crystal, symmetry, system, functional, remark, result
pristine Ni(111), -, "ordered monolayer of the amine C10H6F17N (R-NH2 → RNH2*, R = 1H,1H,2H,2H-perfluorodecyl), 3.21 molecules/nm², 1 per cell", r²SCAN+rVV10 on rev-vdW-DF2 geometries, not checked against measurements, "reaction energy per molecule (from the uncoated surface and the gas, negative if favourable) -2.02 eV; work function of the uncoated surface 5.02 eV"
amorphous oxide of Ga and Zn in the atomic ratio 5:1, -, "Ga atom (neighbours O at 1.82, 1.83, 1.86 and 1.88 Å; nearest metal Ga at 2.82 Å; 1.96 Å from the defect) at an O vacancy (charge +2; the missing O was bonded to 3 Ga; nearest metals Ga at 2.0 Å, Ga at 2.1 Å, Ga at 2.7 Å, Ga at 2.7 Å and Zn at 3.2 Å)", LAK ΔSCF on r²SCAN geometries, "not checked against measurements; a learned potential made the glass; without the cell's charged background, about 0.2 eV higher per unit of positive charge", core-level Ga 2p binding-energy shift (relative to its element's mean in the defect-free film) 0.21 eV
diamond cubic silicon, #227, "defect pair of Pt on a lattice site and Te on a lattice site (Pt_{Si}–Te_{Si}), net spin moment: 0 μB for charge +2, 1 μB for charge +1", DFT (r2SCAN), such energies were too low in their lab check, vertical emission energy if radiative (electron capture at charge +2) 0.60 eV; vertical photoionization energy (hole release from charge +2) 0.17 eV
pristine Ag(111), -, "ordered monolayer of the alcohol C8H18O (R-OH → RO* + ½ H2, R = octyl), 4.63 molecules/nm², 1 per cell", r²SCAN+rVV10 on rev-vdW-DF2 geometries, not checked against measurements, "reaction energy per molecule (from the uncoated surface and the gas, negative if favourable) -0.54 eV; work function of the uncoated surface 4.53 eV"